Task: estimate the DFT (PBEsol) result for the (11-20) surface of V4AuSiC2 (P-6m2) (7.3 Å film).
Answer: DOS near E_F (about ±0.2 eV) 0.893 states/eV per atom

Task: estimate the DFT (PBEsol) result for a (0001) slab of Sc₄Co₂Au (roughly 14 angstroms thick, using the ordered phase's crystallographic axes).
Answer: workfunction 2.75 eV

Task: estimate the HSE06 hybrid DFT result for Ta₅Rh₄Pd(101) surface (P4/mmm, #123) (thickness t = 5.6 Å).
Answer: calculated band gap 0.00 eV

Q: What does HSE06+D3 give for C₃NH₅Br (P1̄, #2)?
A: The electron band mass is 2.53 mₑ.

Task: estimate the HSE06 hybrid DFT result for CdZnSe₂ (Pmn2₁, #31).
Answer: unit cell dimension a 4.166 Å, cell length b 7.306 Å, c lattice constant 6.812 Å, crystallographic density D_x 5.377 g/cm³, avg. NN distance r_NN 2.513 Å and minimum interatomic distance 2.462 Å

Task: estimate the MS0 result for MoCr₄(100) surface (I4/m, #87) (thickness t = 12.9 Å).
Answer: DOS near E_F (about ±0.2 eV) 0.738 states/eV per atom

Task: estimate the MVS result for NaCdAs(001) surface (Pnma, #62) (thickness t = 8.0 Å).
Answer: CBM depth below vacuum 2.35 eV

Task: estimate the r2SCAN+rVV10 result for TaMnFeSn(110) surface (F4̄3m, #216) (thickness t = 10.7 Å).
Answer: specific surface energy 1.69 J/m^2

Q: What does r2SCAN meta-GGA give for a Zr_Bi center in Cu₃BiSe₄ (I4̄2m, #121) (site fraction 1/4)?
A: The unit cell dimension a is 5.705 Å, the c lattice constant is 11.37 Å, the mean dopant–neighbour distance over the 4 closest atoms is 2.573 Å and the ΔV/V (per-atom volumes) is -1.023 %.

Task: estimate the DFT (PBEsol) result for Sc₃PdGa₂ (P4/mmm, #123).
Answer: compression modulus 96 GPa

Task: estimate the BEEF-vdW result for Ti₂Cu₃Al (Cmmm, #65).
Answer: net spin moment 0.24 μB per atom

Q: What does HSEsol give for IrPtNi₃Al₅ (P4mm, #99)?
A: The calculated band gap is 0.00 eV.

Task: estimate the DFT (PBEsol) result for MnFe₅Ni₆ (C2/m, #12).
Answer: lowest optical phonon frequency at Γ (imaginary shown as negative) 129.9 cm^-1

Task: estimate the HSE06 hybrid DFT result for Y₃Sc₂InN₆(010) surface (Cmmm, #65) (thickness t = 21.3 Å).
Answer: specific surface energy 1.07 J/m^2

Q: What does DFT (PBEsol) give for Cd₃Pb₅Sn₂Se₄Te₆ (C2, #5)?
A: The ΔH_f is -0.36 eV per atom.

Q: What does r2SCAN meta-GGA give for a two-dimensional crystal of MoReS₄ (Pc, #7) (1L nanosheet) (remark: doubtful: it includes the strain energy of another functional's geometry)?
A: The ΔH_f is -0.65 eV per atom.